KInIBr2 in P1 by r2SCAN+D3(BJ) → mixing enthalpy with respect to R3 KInI3 and R3 KInBr3 2.650 meV atom⁻¹
K2In2IBr5 in P1 by HISS+SOC → mixing enthalpy with respect to R3 KInI3 and R3 KInBr3 5.366 meV atom⁻¹